1. TaMgF6 (space group Fm-3m): GGA-PBEsol formation energy from the elements -3.15 eV per atom
2. Rh2FeSc3 (space group P4/mmm): r²SCAN (remark: doubtful) formation energy from the elements -0.70 eV per atom
3. V3NbS10 (space group Pm): r²SCAN+D3(BJ) formation energy from the elements -0.76 eV per atom
4. Al4InRhY (space group P4/mmm): r²SCAN formation energy from the elements -0.66 eV per atom
5. RbYTe2 (space group R-3m): HSE formation energy from the elements -1.62 eV per atom
6. La5C (space group R-3m): rVV10 formation energy from the elements -0.05 eV per atom
7. MgSc2O4 (space group R3m): DFT-LDA (remark: doubtful: it includes the strain energy of another functional's geometry) formation energy from the elements -3.64 eV per atom
8. Cu2AgPt (space group P2/m): r²SCAN formation energy from the elements -0.01 eV per atom
9. In2Ga5P7 (space group R3m): GGA-PBEsol formation energy from the elements -0.32 eV per atom
10. TaCaBa2Se6 (space group C2/m): r²SCAN+D3(BJ)-ATM formation energy from the elements -1.64 eV per atom
11. AgLiB2S4 (space group I-4): HSE formation energy from the elements -0.61 eV per atom
12. ZrIrAl (space group P63/mmc): PET-OMat-S (machine-learned potential) formation energy from the elements -0.71 eV per atom
13. AlMo3 (space group Immm): optB88-vdW formation energy from the elements -0.08 eV per atom
14. TaSi5Mo2Ru4 (space group I4/mmm): r²SCAN formation energy from the elements -0.44 eV per atom
15. AgNi3Al4 (space group Cmmm): DFT-LDA formation energy from the elements -0.54 eV per atom
16. Al2STe2 (space group Imm2): GGA-PBEsol formation energy from the elements -0.57 eV per atom
17. AlGaNbTi (space group Pmmm): GGA-PBEsol formation energy from the elements -0.41 eV per atom
18. kesterite copper cadmium germanium sulfide (space group I-4): r²SCAN formation energy from the elements -0.53 eV per atom
19. Cd2PbSeTe2 (space group Cm): r²SCAN formation energy from the elements -0.51 eV per atom
20. ZrTeSeCl2 (space group Cm): rev-vdW-DF2 formation energy from the elements -1.35 eV per atom
21. AlPt2MgCd (space group I-4m2): GGA-PBEsol formation energy from the elements -0.52 eV per atom
22. Ag2Sr2PAs (space group P-6m2): HSE formation energy from the elements -0.86 eV per atom
23. Sr2GeSe4 (space group P21/m): PET-OMAD-S (machine-learned potential) formation energy from the elements -1.28 eV per atom
24. Bi4Se2S (space group R-3m): r²SCAN+D3(BJ) formation energy from the elements -0.32 eV per atom
25. Zr3S4Se2 (space group P31m): r²SCAN+D3(BJ) formation energy from the elements -1.78 eV per atom
26. InSc2Al (space group Cmcm): PET-OMAD-S (machine-learned potential) (remark: doubtful: it relaxed to a cell whose proportions differ from the given one's by over 8%) formation energy from the elements -0.46 eV per atom
27. NiCoZn2 (space group C2/m): SevenNet-l3i5 (machine-learned potential) formation energy from the elements -0.06 eV per atom
28. AlInO2 (space group P63/mmc): GGA-PBEsol formation energy from the elements -2.26 eV per atom
29. YLiRb2I6 (space group Fm-3m): SevenNet-0 (machine-learned potential) formation energy from the elements -1.54 eV per atom
30. Na2MgSnSe4 (space group I-4): DFT-LDA (remark: doubtful: it relaxed to a cell whose proportions differ from the given one's by over 8%) formation energy from the elements -0.86 eV per atom
31. CoMo2Ta3 (space group P4/mmm): LAK (remark: doubtful: it includes the strain energy of another functional's geometry) formation energy from the elements -0.06 eV per atom
32. PbHgAg2S2Se2 (space group Fmm2): GGA-PBEsol formation energy from the elements -0.12 eV per atom